First-principles data

tetragonal Zn3SSe2 (I-4m2), [001] axis strained uniaxially by -3% by PBEsol => computed smallest direct gap 1.428 eV
Bi3SbSe6, free-standing 2D crystal, uniaxial ΔL/L_0 = +2% along the in-plane direction orthogonal to a shortest lattice vector by PBE0@PBE => computed smallest direct gap 2.059 eV
tetragonal barium titanate, (100) in-plane biaxial strain of +1.5% by LDA => computed smallest direct gap 2.132 eV; vs experiment: unstrained BaTiO3 (tetragonal, P4mm): smallest direct gap 3.05 eV (single crystal, 298 K, from k^2 extrapolation, optical absorption edge)
trigonal AlInScN3 (P3m1), [11-20] axis strained uniaxially by +1.5% by PBEsol => computed smallest direct gap 1.696 eV